Calculated properties

| Formula | System | Functional | Remark | Result |
|---|---|---|---|---|
| low-cristobalite SiO₂(101) (single-silanol coverage: 4.9 nm⁻²) | band of the Hf-O stretch of OH bonded to Hf (mixed with the bend of OH bonded to Hf; the lower in wavenumber of 2 such; one mode per cell) at the reacting site before the step O-Hf(C5H5)(OH)2* + H2O → O-Hf(OH)3* + CpH (earlier: HfCp(NMe2)3 binds at O-H and loses NMe2 as HNMe2, then H2O replaces the grafted group's NMe2 with OH, releasing HNMe2 (twice)), 1.6 nm² cell | r2SCAN+rVV10 | such values missed their lab check in r2SCAN+rVV10; less sure, as it couples to atoms that were held | harmonic frequency ω 603 cm^-1 |
| a-InGaZnO₄ terminated by OH at an areal density of 6.9 nm⁻² | band of the antisymmetric C-H stretch of CH3 bonded to Sn (4 modes per cell) at the reacting site after the step O-SnMe3* + H2O → O-SnMe2(OH)* + CH4 (earlier: SnMe4 binds at O-H and loses Me as CH4), 1.2 nm² cell | r2SCAN+rVV10 | such values missed their lab check in r2SCAN+rVV10; one small patch, and a learned potential made the glass; the product may have lower forms | intensity-weighted band center in the harmonic approximation 3135 cm^-1; anharmonic frequency (Morse estimate) 3007 cm^-1; harmonic band position after H → D exchange 2324 cm^-1 |
| a-HfO₂ terminated by OH at an areal density of 6.7 nm⁻² | band of the bend of OH bonded to two Hf (mixed with the Hf-O stretch of OH bonded to two Hf; the 4th highest in wavenumber of 4 such; one mode per cell) at the reacting site after the step O-H* + HfCl4 → O-HfCl3* + HCl, 1.2 nm² cell | rev-vdW-DF2 | such values missed their lab check in r2SCAN+rVV10; one small patch, and a learned potential made the glass; the product may have lower forms | harmonic frequency ω 476 cm^-1 |
| monoclinic ZrO₂ | niobium on the zirconium site neighboring silicon on the zirconium site, charge 0, C1 symmetry, local vibrational mode: the highest of 2, mainly a stretch of O-Si | PBEsol at r2SCAN's lattice | its lab check passed, but had no case like this | harmonic frequency ω 908 cm^-1 |
| H/Si(110) (H-capped everywhere but the reacting site) | band of the antisymmetric Sn-Cl stretch of Cl bonded to Sn (2 modes per cell) at the reacting site after the step SnCl4(g) → SnCl3* + Cl* (at two bonded surface atoms (bare Si and bare Si)), 1.3 nm² cell | rev-vdW-DF2 | the product may have lower forms | intensity-weighted band center in the harmonic approximation 333 cm^-1 |
| AlN(101̄0) with 1 ML NH₂ atop surface Al and 1 ML H atop surface N (one per site) | band of the symmetric N-H stretch of NH2 bonded to Al and Hf (one mode per cell) at the reacting site before the step N-H* + N-Hf(NH2)3* → (N)2Hf(NH2)2* + NH3 (earlier: HfCl4 binds at N-H and loses Cl as HCl, then NH3 replaces the grafted group's Cl with NH2, releasing HCl (three times)), 0.9 nm² cell | rev-vdW-DF2 | - | harmonic frequency ω 3320 cm^-1 |
| (0001) face of beta-Si₃N₄ carrying 6.0 NH₂ sites and 6.0 NH sites per nm² | band of the antisymmetric N-H stretch of weakly hydrogen-bonded NH2 bonded to Si (2 modes per cell) at the reacting site after the step N-H* + HfBr4 → N-HfBr3* + HBr, 1.5 nm² cell | r2SCAN+rVV10 | such values missed their lab check in r2SCAN+rVV10; the product may have lower forms | intensity-weighted band center in the harmonic approximation 3574 cm^-1; harmonic band position after H → D exchange 2631 cm^-1 |
| hydroxylated α-Al₂O₃(0001) surface with 15.3 bridging OH groups per nm² | band of the bend of OH bonded to two Al (mixed with the Si-O stretch of O bonded to two Al and Si; the 2nd highest in wavenumber of 3 such; one mode per cell) at the reacting site before the step O-SiMe3* + AlMe3 → O-AlMe2* + SiMe4 (earlier: SiMe3(NMe2) binds at O-H and loses NMe2 as HNMe2), 1.4 nm² cell | DFT-PBEsol | such values missed their lab check in r2SCAN+rVV10 | harmonic frequency ω 864 cm^-1 |
| wurtzite GaN | boron on the gallium site neighboring calcium on the gallium site, charge 0, Cs symmetry, local vibrational mode: the 2nd highest of 9 | DFT (r2SCAN) | - | harmonic frequency ω 920 cm^-1; harmonic wavenumber ν̃ after ¹¹B → ¹⁰B isotope substitution of the defect boron atom 950 cm^-1 |
| bare Mo(110) | band of the bend of CH bonded to two C and two Mo (mixed with the C-C stretch of CH bonded to two C and Mo; the highest in wavenumber of 7 such; one mode per cell) at the reacting site after the step RuCp2 → Ru(C5H5)* + C5H5*, 1.1 nm² cell | rev-vdW-DF2 | such values missed their lab check in r2SCAN+rVV10; the product may have lower forms | harmonic frequency ω 1321 cm^-1 |